With HSE06 on r²SCAN geometries, we obtain for a Zn atom (neighbours O at 2.01, 2.01, 2.05 and 2.12 Å; nearest metal Ga at 2.68 Å; 2.0 Å from the defect) at an O vacancy (charge +1; the missing O was bonded to 2 Ga and 1 Zn; nearest metals Ga at 1.8 Å, Zn at 2.0 Å, Ga at 2.6 Å, Ga at 3.0 Å and Zn at 3.5 Å) in amorphous InGaZnO4 quenched at 3 K/ps (remark: a learned potential made the glass; this form is never the stable one in HSE06) a s-orbital spin population in the atom's PAW sphere of 0.009 electrons, a p-orbital spin population in the atom's PAW sphere of 0.012 electrons and a d spin density integrated over the atom's PAW sphere of 0.005 electrons.